Calculated properties

* AgCrO3F (C2/m): DFT-r2SCAN 4d orbital population per Ag atom (occupied states) 9.8, occupied Ag 4d band center relative to the valence band maximum -1.37 eV, 3d orbital population per Cr atom (occupied states) 3.9, occupied Cr 3d band center relative to the valence band maximum -4.78 eV, 2p orbital population per O atom (occupied states) 4.6, occupied O 2p band center relative to the valence band maximum -3.41 eV